DFT results

| Crystal | Space group | Case | Theory | Mean nearest-neighbour (NN) spacing [Å] | Geometric thickness (center to center of the outermost atoms) [Å] | Average interlayer spacing [Å] |
|---|---|---|---|---|---|---|
| ZrS2I2 | P-1, #2 | atomically thin sheet, 3-layer | HSE06+D3 | 2.510 | 18.09 | 7.070 |